formula  symmetry  system  theory  remark  result
CaAsO3  P-1, No. 2  p-type conduction  r2SCAN + spin-orbit coupling  -  Seebeck coefficient at 600 K and a carrier concentration of 1e+18 cm⁻³ 757 μV K⁻¹; Seebeck coefficient at 600 K and a carrier concentration of 1e+19 cm⁻³ 558 μV K⁻¹; Seebeck coefficient at 600 K and a carrier concentration of 1e+20 cm⁻³ 360 μV K⁻¹; Seebeck coefficient at 600 K and a carrier concentration of 1e+21 cm⁻³ 161 μV K⁻¹
SnO2 (tin dioxide)  Pbcn, No. 60  at 300 kelvin  r2SCAN meta-GGA  -  frequency at 50% cumulative lattice thermal conductivity for 100 nm grains 104 cm⁻¹; frequency at 90% cumulative lattice thermal conductivity for 100 nm grains 237 cm⁻¹
VSb3Se8  R-3m, No. 166  at 600 kelvin  r2SCAN+rVV10  metallic, and in good metals electrons carry most of the heat; the lattice part leaves out scattering by electrons, so may be too high  lattice thermal conductivity along the a axis 4.2 W/mK; phonon thermal conductivity along b 4.2 W/mK; c-axis phonon thermal conductivity kph 0.73 W/mK
SbPO4  P21/m  -  r2SCAN+rVV10 and r2SCAN  -  dominant Raman mode frequency 356 cm⁻¹; percentage of the total Raman spectral area in the strongest line 45; scattering efficiency of the strongest Raman line 420 ×10⁻⁹ per cm per sr; Raman scattering efficiency integrated over the whole spectrum 940 ×10⁻⁹ per cm per sr; average electronic dielectric constant 3.50
Fe(AsF3)2(AsF6)2  P2_1/c, No. 14  -  r2SCAN+U+rVV10  -  vibrational Helmholtz energy A_vib at 50 K 59 meV per atom; vibrational Helmholtz energy A_vib at 100 K 56 meV per atom; vibrational Helmholtz energy A_vib at 200 K 41 meV per atom; vibrational Helmholtz energy A_vib at 298 K 19 meV per atom; vibrational Helmholtz energy A_vib at 600 K -86 meV per atom; vibrational Helmholtz energy A_vib at 1000 K -282 meV per atom
W2Te3Se  Pm, No. 6  at 300 kelvin  r2SCAN+rVV10  metallic, and in good metals electrons carry most of the heat; the lattice part leaves out scattering by electrons, so may be too high  κ_lat 8.0 W/mK; κL (isotopically pure) 8.2 W/mK; κL at 100 nm grain size 4.6 W/mK; thermal diffusivity of the lattice 5.2 mm²/s; isochoric heat capacity Cv 1.55 MJ/(m³ K); anharmonic phonon linewidth as a percentage of phonon frequency (weighted by heat capacity) 0.68
CaBi2Te4  R-3m, No. 166  electron transport  HSE06 + spin-orbit coupling  -  Seebeck coefficient at 900 K and a carrier concentration of 1e+18 cm⁻³ -83 μV K⁻¹; Seebeck coefficient at 900 K and a carrier concentration of 1e+19 cm⁻³ -140 μV K⁻¹; Seebeck coefficient at 900 K and a carrier concentration of 1e+20 cm⁻³ -125 μV K⁻¹
ZrS3 (zirconium trisulfide)  P2_1/m, No. 11  -  r2SCAN meta-GGA  -  S rms displacement ⟨u²⟩^(1/2) per Cartesian component at 0 K 5.2 pm; S rms displacement ⟨u²⟩^(1/2) per Cartesian component at 300 K 9.6 pm; Zr rms displacement ⟨u²⟩^(1/2) per Cartesian component at 0 K 3.6 pm; Zr rms displacement ⟨u²⟩^(1/2) per Cartesian component at 300 K 7.8 pm
Cu2HgSnTe3S  Cm  -  r2SCAN + spin-orbit coupling  The undoped crystal's own electrons and holes change the coefficient by 10 μV/K or more up to 10²⁰ per cm³ at 300 K, up to 10²⁰ at 600 K and up to 10²⁰ at 900 K, and the second set's often at heavier doping and lower temperature too. Those values, of which some even have their sign reversed, hang on the overlap, and on giving electrons and holes the same relaxation time. r2SCAN can close a real gap. HSE06 gives these bands a gap of 0.25 eV  Seebeck coefficient at zero doping and 300 K with 1/τ(E) ∝ DOS(E) -75 μV K⁻¹; Seebeck coefficient at zero doping and 600 K with 1/τ(E) ∝ DOS(E) -71 μV K⁻¹; Seebeck coefficient at zero doping and 900 K with 1/τ(E) ∝ DOS(E) -63 μV K⁻¹
Zn2TeF8  C2/m, No. 12  -  r2SCAN meta-GGA  has imaginary modes  largest imaginary phonon frequency -194 cm⁻¹; ω_max 562 cm⁻¹
AgHg2PO4  Pbam, No. 55  -  r2SCAN meta-GGA  -  root-mean-square displacement of Ag along one axis at 298 K 0.132 Å; root-mean-square displacement of Hg along one axis at 298 K 0.125 Å; root-mean-square displacement of P along one axis at 298 K 0.086 Å; root-mean-square displacement of O along one axis at 298 K 0.115 Å
Cs2HgO2  I4/mmm, No. 139  p-type conduction  r2SCAN + spin-orbit coupling  -  Seebeck coefficient at 600 K and a carrier concentration of 1e+18 cm⁻³ 792 μV K⁻¹; Seebeck coefficient at 600 K and a carrier concentration of 1e+19 cm⁻³ 594 μV K⁻¹; Seebeck coefficient at 600 K and a carrier concentration of 1e+20 cm⁻³ 396 μV K⁻¹; Seebeck coefficient at 600 K and a carrier concentration of 1e+21 cm⁻³ 204 μV K⁻¹